First-principles data

| compound | space group | system | functional | result |
|---|---|---|---|---|
| Mn2RuIr6 | P-1 | 193Ir Mössbauer spectrum | r2SCAN | site-averaged isomer shift δ_IS (rel. to Ir metal) 0.46 mm/s |
| PaTcPO | P4/nmm | - | r2SCAN | EFG V_zz (O) -0.55 ×10²¹ V/m²; asymmetry parameter of the electric field gradient at O 0.00; size of the O NMR quadrupolar coupling C_Q 0.340 MHz; O NQR frequency ν_NQR (highest line) 0.102 MHz |